First-principles data

| crystal | space group | case | theory | result |
|---|---|---|---|---|
| V2In | I4/mmm | +3% uniaxial strain along [001] | r2SCAN | ρλ perpendicular to the c-axis 8.996 10⁻¹⁶ Ω m²; c-axis resistivity–mean free path product 54.76 10⁻¹⁶ Ω m²; energy difference ΔE with respect to the unstrained lattice 6.747 meV/atom; uniaxial stress σ (positive in tension) 4.543 GPa |
| Y2ZnFe3 | R-3m | - | PET-OMat-S (machine-learned potential) | cell volume per atom 16.4 Å^3/atom |